{"formula": "lanthanum rhodium silicide (La3Rh4Si2)", "sg": "C2/m, monoclinic", "xc": "r²SCAN", "shortest Rh–Si distance [Å]": 2.35, "shortest La–Rh distance [Å]": 2.98}
{"formula": "La6Pd5Ag intermetallic", "sg": "Immm, orthorhombic", "xc": "r²SCAN", "shortest La–Pd distance [Å]": 3.07, "shortest La–Ag distance [Å]": 3.23}
{"formula": "Gd2YMg3AuGa2", "sg": "Amm2, orthorhombic", "xc": "r²SCAN", "shortest Mg–Au distance [Å]": 2.82, "shortest Mg–Ga distance [Å]": 2.84, "shortest Y–Au distance [Å]": 3.05, "shortest Gd–Au distance [Å]": 3.09}
{"formula": "Mg3Pt4Al intermetallic", "sg": "P4/mmm, tetragonal", "xc": "r²SCAN", "shortest Pt–Al distance [Å]": 2.61, "shortest Mg–Pt distance [Å]": 2.73}
{"formula": "Sc7Rh2Bi2 intermetallic", "sg": "Imm2, orthorhombic", "xc": "r²SCAN", "shortest Sc–Rh distance [Å]": 2.64, "shortest Sc–Bi distance [Å]": 3.01}
{"formula": "Y2InAl2 intermetallic", "sg": "P4/mbm, tetragonal", "xc": "r²SCAN", "nearest-neighbour spacing d(Al–Al) [Å]": 2.60, "shortest In–Al distance [Å]": 2.83, "shortest Y–Al distance [Å]": 3.08}
{"formula": "VRh5Al4", "sg": "P4/mmm", "xc": "r²SCAN", "shortest Rh–Al distance [Å]": 2.55, "shortest V–Rh distance [Å]": 2.69}
{"formula": "Pd12AuBi3 intermetallic", "sg": "P4/mmm, tetragonal", "xc": "r²SCAN", "shortest Pd–Bi distance [Å]": 2.78, "shortest Pd–Au distance [Å]": 2.82, "nearest-neighbour spacing d(Pd–Pd) [Å]": 2.82}
{"formula": "Zn2PdF6", "sg": "P-31m", "xc": "r²SCAN", "shortest Zn–F distance [Å]": 2.02, "shortest Pd–F distance [Å]": 2.20}
{"formula": "Mg2Pd8Al intermetallic", "sg": "C2/m, monoclinic", "xc": "r²SCAN", "shortest Pd–Al distance [Å]": 2.60, "shortest Mg–Pd distance [Å]": 2.64, "nearest-neighbour spacing d(Pd–Pd) [Å]": 2.70}
{"formula": "Ca4ErO(BO3)3", "sg": "Cm", "xc": "r²SCAN", "shortest B–O distance [Å]": 1.37, "shortest Er–O distance [Å]": 2.20, "shortest Ca–O distance [Å]": 2.30}
{"formula": "Y2MoAl3 intermetallic", "sg": "R-3m, rhombohedral", "xc": "r²SCAN", "shortest Mo–Al distance [Å]": 2.76, "shortest Y–Al distance [Å]": 3.18}